Simulation summary

crystal; symmetry; system; method; remark; result
a (001) superlattice of perovskite SrTiO3 and SrZrO3; -; 1 and 3 cation planes in turn, stress-free, space group Pc, pseudocubic axes a ≤ b; DFT-PBEsol; the same calculation in PBEsol on the r2SCAN+rVV10 structure missed its lab check; "electronic dielectric constant along a 4.79; clamped-ion permittivity along the b axis 4.79; cc component of the high-frequency dielectric tensor ε∞ 4.88"
HZO; Pc, no. 7; aluminum-silicon pair (Al_Zr–Si_Hf), polar orthorhombic phase, Hf and Zr in alternate (001) planes, charge 0, spin 1/2, about C1 symmetry, nucleus: Zr with 7 O at 2.03 to 2.33 Å, 3.58 Å from the atom with the most spin; r2SCAN on HSE06 geometries; "a lower, rearranged state exists; the isotropic part lacks core polarization; in a test radical the isotropic part was over 25% off the all-electron value"; axial hyperfine parameter b of ⁹¹Zr (defined by A∥ = a + 2b) -0.26 MHz
the reaction SiH3Cl* → SiH2Cl* + H* on Si-terminated CoSi2(111) precovered with 9.9 Cl per nm²; -; 1.12 nm² cell; r2SCAN+rVV10//rev-vdW-DF2; "the same calculation in rev-vdW-DF2 missed its lab check on clean surfaces' barriers; the layer has a lower arrangement that the search missed; the surface itself rearranges; the layer rearranges into a higher form than its reference, and a lower one may exist; may include a further rebuilding of the surface; DFT didn't follow the whole path"; transition-state energy relative to the gas-phase reactant 1.79 eV
gas-phase ligand exchange Ga(CH3)3 + Si(CH3)3(N(CH3)2) → Ga(N(CH3)2)(CH3)2 + Si(CH3)4; -; -; ωB97X-D3(BJ); -; "length of the new gallium–nitrogen bond in the first reaction product 1.83 angstrom; Mayer bond order of the first product's new gallium–nitrogen bond 1.11; Hirshfeld atomic charge of gallium in product 1 0.51 e; length of the newly formed Si–C bond in the second product 1.88 angstrom; Mayer bond order (MBO) of the newly formed Si–C bond in the second product 1.12; q_Hirshfeld(Si) in product 2 0.39 e"
SiH4* on Si-terminated HfSi(210) (cell axes b < c < a); -; -; rev-vdW-DF2; this method missed its lab check on binding energies; "adsorption free energy in the harmonic approximation at 200 °C and 10 Pa -0.03 eV; adsorption free energy in the harmonic approximation at 300 °C and 10 Pa 0.21 eV; adsorption free energy in the harmonic approximation at 400 °C and 10 Pa 0.45 eV"
V_O near the SiO2/GaN(1-100) interface; -; 5.4 Å into the amorphous SiO2 from interface 1, at a site bonded to 2 Si; HISS; "one site in one model; shallow levels aren't counted"; "most stable defect charge state with the Fermi energy at the valence-band maximum of GaN 2 e; stable charge state for the Fermi level at the GaN conduction band minimum 0.00 e"
amorphous Ga-Zn oxide (Ga:Zn = 1:1); -; Zn atom (bonded to 4 O at 1.87 to 1.99 Å), defect-free, quenched sample 6; LAK on r2SCAN geometries; "such values missed their lab check; a learned potential made the glass"; nuclear quadrupole coupling constant C_Q of ⁶⁷Zn -16.6 MHz
amorphous indium-gallium oxide (1:1 In:Ga); -; "In atom (bonded to 5 O; 3.64 Å from the defect) at an O vacancy with one H 2.4 Å away (charge -1; as H on metal; the missing O was bonded to 1 In and 2 Ga; the metals nearest to the vacant site are Ga at 1.3 Å, In at 1.9 Å, Ga at 2.2 Å, Ga at 3.6 Å and In at 3.6 Å)"; DFT-r2SCAN; "not checked against measurements; a learned potential made the glass; metals trap two of the electrons, and in HSE06 such forms are almost never as stable as charge +1; without the cell's charged background, about 0.2 eV higher per unit of positive charge; with the core hole its sign may differ"; "initial-state chemical shift of the In 1s binding energy from its mean in the defect-free film 0.35 eV; In 1s binding energy shift in the initial-state approximation, relative to the same atom without the defect -0.05 eV"
trinickel silicide; Pm-3m, no. 221; zinc incorporated on the nickel sublattice (Zn_Ni); PBEsol on r2SCAN geometries; not checked against measurements; solution energy of Zn relative to bulk Zn and bulk Ni 0.38 eV
amorphous gallium-zinc oxide (5:1 Ga:Zn); -; "Ga atom (bonded to 4 O; 2.12 Å from the defect) at an O vacancy (charge +2; the missing O was bonded to 3 Ga; nearest metals Ga at 2.1 Å, Ga at 2.6 Å, Ga at 2.7 Å, Ga at 2.9 Å and Ga at 3.8 Å)"; LAK on r2SCAN geometries; "such values missed their lab check; a learned potential made the glass; includes a lasting rearrangement of the glass; the sign means little, as η is near 1"; ⁷¹Ga QCC (C_Q) 49.7 MHz
•Ge≡Si3 dangling-bond center close to the SiO2/relaxed Si0.75Ge0.25(001) interface; -; 0.5 Å into the Si0.75Ge0.25 from interface 2, total charge 0, reaction: Ge• + HF → Ge-F + H; RPBE + transition-state theory with a kT/h prefactor; "one path at one site in one model; not checked against measurements"; "decadic logarithm of the forward rate constant in 1/s, corrected for zero-point energy, at 125 °C -9.7; decadic logarithm of the forward rate constant in 1/s, corrected for zero-point energy, at 400 °C -0.2; log10 of the backward rate constant in s⁻¹, including ZPE correction, at 125 °C 9.8; log10 of the backward rate constant in s⁻¹, including ZPE correction, at 400 °C 11.3"
zinc-blende ZnS; -; rhenium incorporated on the zinc sublattice (Re_Zn), with the pure elements as reservoirs; DFT-HSE06; "a hybrid suits this metal reservoir poorly; not checked against measurements"; "defect formation energy at mid-gap 4.13 eV; q minimizing the formation energy E_f(q) at EF = Eg/2 above the VBM 1 e; E_f(q = +3, EF = E_VBM) 1.60 eV; E_f(q = +2, EF = E_VBM) 1.74 eV; E_f(q = +1, EF = E_VBM) 2.44 eV; E_f(q = 0, EF = E_VBM) 4.68 eV"
reaction of Ru(cymene)(chd) with CH3 in the gas phase to form Ru(cyclo[C(CH(CH3)2)CHCHC(CH2)CHCH])(chd) + CH4; -; chd: 1,3-cyclohexadiene, cymene: p-cymene; transition-state theory with Eckart tunneling on PBE0-D3(BJ)//ωB97X-D3(BJ); not checked against measurements; "decadic logarithm of the reaction rate constant in cm³ per molecule per second at 100 °C in the high-pressure limit -17.3; decadic logarithm of the reaction rate constant in cm³ per molecule per second at 200 °C in the high-pressure limit -16.7; decadic logarithm of the reaction rate constant in cm³ per molecule per second at 300 °C in the high-pressure limit -16.2; decadic logarithm of the reaction rate constant in cm³ per molecule per second at 400 °C in the high-pressure limit -15.8"
the aqueous cleavage of the Si-H bond of Si(SiH3)F2-H (a cluster model of silicon) by OH⁻ with N(CH3)4⁺; -; 3 further explicit waters, etchant at 1 mol/L, its parts already together, an alternative to the lowest path found, associative path; PBE0-D3(BJ)/SMD//B3LYP-D4; "this method missed its lab check; rough, as a constrained structure stands in for a saddle"; maximum Gibbs energy rise from the reactants or any minimum to a later transition state at 25 °C 60.6 kJ mol⁻¹
2H-WS2; P63/mmc; N on S's site next to N on S's site, 2H polytype, at the measured lattice, charge 0, Cs symmetry, local vibrational mode: the 3rd highest of 8, shared by the defect's N and N; DFT-r2SCAN; -; "vibrational frequency in the harmonic approximation 609 cm-1; harmonic frequency with ¹⁵N substituted for ¹⁴N at both N atoms of the defect 590 cm-1"
interstitial O near the interface of Al2SiO5 on GaN(0001); -; 4.6 Å into the amorphous Al2SiO5 from interface 2, the N face, (000-1), of GaN against Al2SiO5, bonded to 2 Al + 1 O at charge 0, bonded to 2 Al at charge -2, Fermi level at the VBM of GaN, against O2 molecules; DFT-r2SCAN; "one site in one model; not checked against measurements"; defect formation energy E_f for q = 0 0.89 eV